Computed values

compound, functional, remark, electron barrier [eV], hole barrier [eV]
IrO2(100)/Ag2GeO3(011) stack, r2SCAN+rVV10 with HSE06 band edges, this method failed a lab check: a barrier's change between two metals on one substrate, 0.13, 1.11